Calculated properties

[PW91] HgCdSe2 (P3m1): G_Hill = 14.05 GPa, Young's modulus (Voigt–Reuss–Hill average) = 38.80 GPa, elastic constant C11 = 76.96 GPa, elastic constant C12 = 49.29 GPa, elastic constant C13 = 38.98 GPa, elastic constant C33 = 79.44 GPa
[GLLB-SC] CaPbTi2O6 (P4mm) (remark: doubtful): hole effective mass (harmonic mean over directions) = 0.934 mₑ
[MACE-MPA-0 (machine-learned potential)] Au5Ga (R32), +2% biaxial strain in the (11-20) plane: ΔE vs. the undeformed cell = 1.188 meV atom⁻¹, average in-plane stress (σxx + σyy)/2 (tensile > 0) = 0.569 GPa
[revTPSS] Zn3CdSSe3 (R3m), +2% uniaxial strain along [1-100], other dimensions held: electron band mass = 0.11 mₑ